{"formula": "Tl2O", "sg": "R-3m, no. 166", "xc": "r2SCAN+rVV10", "density [g/cm³]": 10.40, "energy above competing phases [meV/atom]": -84, "cohesive energy [eV/atom]": 3.20, "experimental value": "density 10.36 g/cm³ (rhombohedral), cohesive energy 2.69 eV per atom (heats of formation)"}
{"formula": "Tl2AgBrCl2", "sg": "P1, no. 1", "xc": "r2SCAN meta-GGA", "density [g/cm³]": 6.60, "energy above competing phases [meV/atom]": 0}
{"formula": "V2ReTc", "sg": "Fm-3m, no. 225", "xc": "r2SCAN meta-GGA", "density [g/cm³]": 11.70, "energy above competing phases [meV/atom]": 3, "cohesive energy [eV/atom]": 6.23, "states at Fermi level [per eV per atom]": 0.40}
{"formula": "Ba4Bi2Cd2O10(O2)", "sg": "Amm2, no. 38", "xc": "r2SCAN+rVV10", "density [g/cm³]": 7.31, "energy above competing phases [meV/atom]": 113, "cohesive energy [eV/atom]": 4.40, "states at Fermi level [per eV per atom]": 0.14}
{"formula": "ThHf8Se18", "sg": "R-3m, no. 166", "xc": "r2SCAN+rVV10", "density [g/cm³]": 7.24, "energy above competing phases [meV/atom]": 36, "cohesive energy [eV/atom]": 5.58}
{"formula": "MgV2Ir3Sb3", "sg": "Imm2, no. 44", "xc": "r2SCAN meta-GGA", "density [g/cm³]": 10.43, "energy above competing phases [meV/atom]": -19, "cohesive energy [eV/atom]": 4.99}
{"formula": "LiFePtO4", "sg": "Imma, no. 74", "xc": "r2SCAN meta-GGA", "density [g/cm³]": 6.95, "energy above competing phases [meV/atom]": 19, "cohesive energy [eV/atom]": 4.70}
{"formula": "WSi2", "sg": "Fddd, no. 70", "case": "spin-unpolarized", "xc": "r2SCAN meta-GGA", "density [g/cm³]": 9.95, "cohesive energy [eV/atom]": 5.95, "states at Fermi level [per eV per atom]": 0.232, "experimental value": "WSi2 (C11b, I4/mmm): density 9870 kg/m³, or 9.87 g/cm³"}
{"formula": "Tl2Si2O5", "sg": "Fm-3, no. 202", "xc": "r2SCAN meta-GGA", "density [g/cm³]": 4.87, "energy above competing phases [meV/atom]": -7, "cohesive energy [eV/atom]": 5.40}
{"formula": "BaAg9", "sg": "Cmmm, no. 65", "xc": "r2SCAN+rVV10", "density [g/cm³]": 9.09, "energy above competing phases [meV/atom]": 24, "cohesive energy [eV/atom]": 3.13, "states at Fermi level [per eV per atom]": 0.31}
{"formula": "NaZn2ScO4", "sg": "R-3m, no. 166", "xc": "r2SCAN meta-GGA", "density [g/cm³]": 4.65, "energy above competing phases [meV/atom]": 15, "cohesive energy [eV/atom]": 4.79}
{"formula": "alpha-Cs2MoO4", "sg": "Pnma", "xc": "r2SCAN+U", "density [g/cm³]": 4.34, "energy above competing phases [meV/atom]": -161, "experimental value": "density 4.38 g/cm³ (orthorhombic, 298 K)"}
{"formula": "Ti3InN", "sg": "Pm-3m, no. 221", "case": "spin-unpolarized", "xc": "r2SCAN meta-GGA", "density [g/cm³]": 6.19, "cohesive energy [eV/atom]": 5.22, "states at Fermi level [per eV per atom]": 0.943, "experimental value": "Ti3InN (cubic, Pm-3m): density 6.15 g/cm³ (X-ray density)"}
{"formula": "Ba3Be4Si4B4O21", "sg": "Pmn21, no. 31", "xc": "r2SCAN meta-GGA", "density [g/cm³]": 4.10, "cohesive energy [eV/atom]": 6.47}
{"formula": "SrLaC4", "sg": "I41/amd", "xc": "r2SCAN meta-GGA", "density [g/cm³]": 4.28, "cohesive energy [eV/atom]": 6.25, "states at Fermi level [per eV per atom]": 0.17}
{"formula": "Rh3IrO6", "sg": "R3", "xc": "r2SCAN meta-GGA", "density [g/cm³]": 9.27, "energy above competing phases [meV/atom]": 92, "cohesive energy [eV/atom]": 4.85}
{"formula": "W3O7N", "sg": "Amm2", "xc": "r2SCAN meta-GGA", "density [g/cm³]": 7.63, "energy above competing phases [meV/atom]": 47, "cohesive energy [eV/atom]": 6.43, "states at Fermi level [per eV per atom]": 0.19}
{"formula": "ScInN2", "sg": "R-3m, no. 166", "xc": "r2SCAN+rVV10", "density [g/cm³]": 6.54, "cohesive energy [eV/atom]": 5.21}
{"formula": "Sc2AlSi2", "sg": "Immm, no. 71", "xc": "r2SCAN meta-GGA", "density [g/cm³]": 3.29, "energy above competing phases [meV/atom]": 11, "cohesive energy [eV/atom]": 4.92, "states at Fermi level [per eV per atom]": 0.47}
{"formula": "HgV2O6", "sg": "Pbca", "xc": "r2SCAN+D4", "density [g/cm³]": 6.32, "energy above competing phases [meV/atom]": -17}
{"formula": "NaVWO6", "sg": "F-43m, no. 216", "xc": "r2SCAN+U", "density [g/cm³]": 5.55, "energy above competing phases [meV/atom]": 124}
{"formula": "BaRuGe3", "sg": "I4mm", "xc": "r2SCAN meta-GGA", "density [g/cm³]": 7.07, "energy above competing phases [meV/atom]": 120, "cohesive energy [eV/atom]": 4.39, "states at Fermi level [per eV per atom]": 0.54}
{"formula": "Mg3BeS4", "sg": "R3m, no. 160", "xc": "r2SCAN meta-GGA", "density [g/cm³]": 2.52, "energy above competing phases [meV/atom]": 115, "cohesive energy [eV/atom]": 4.04}
{"formula": "Sr4LaPt2", "sg": "C2/c, no. 15", "xc": "r2SCAN meta-GGA", "density [g/cm³]": 5.86, "cohesive energy [eV/atom]": 3.89}
{"formula": "TiNbS3", "sg": "P3m1, no. 156", "xc": "r2SCAN meta-GGA", "density [g/cm³]": 4.27, "energy above competing phases [meV/atom]": 108, "cohesive energy [eV/atom]": 5.41, "states at Fermi level [per eV per atom]": 0.23}
{"formula": "ZnCN2", "sg": "I-4m2, no. 119", "xc": "r2SCAN+rVV10", "density [g/cm³]": 3.42, "energy above competing phases [meV/atom]": 5, "cohesive energy [eV/atom]": 4.91}
{"formula": "Be4Si", "sg": "I4/m, no. 87", "xc": "r2SCAN meta-GGA", "density [g/cm³]": 2.23, "energy above competing phases [meV/atom]": 307, "cohesive energy [eV/atom]": 3.67, "states at Fermi level [per eV per atom]": 0.30}
{"formula": "CuRhTe2", "sg": "P-3m1, no. 164", "xc": "r2SCAN meta-GGA", "density [g/cm³]": 8.50, "energy above competing phases [meV/atom]": 109, "states at Fermi level [per eV per atom]": 0.34}
{"formula": "CdTi2O5", "sg": "Cmcm", "xc": "r2SCAN meta-GGA", "density [g/cm³]": 5.17, "energy above competing phases [meV/atom]": 14, "cohesive energy [eV/atom]": 5.91}
{"formula": "TaZn3", "sg": "Pm-3m, no. 221", "xc": "r2SCAN meta-GGA", "density [g/cm³]": 10.66, "energy above competing phases [meV/atom]": 14, "cohesive energy [eV/atom]": 3.20, "states at Fermi level [per eV per atom]": 0.29}
{"formula": "KAcS2", "sg": "P63/mmc, no. 194", "xc": "r2SCAN+rVV10", "density [g/cm³]": 4.44, "energy above competing phases [meV/atom]": 14, "cohesive energy [eV/atom]": 4.91}
{"formula": "Sc12Ni6Ge", "sg": "Im-3, no. 204", "xc": "r2SCAN meta-GGA", "density [g/cm³]": 4.48, "energy above competing phases [meV/atom]": 31, "cohesive energy [eV/atom]": 4.63, "states at Fermi level [per eV per atom]": 1.16}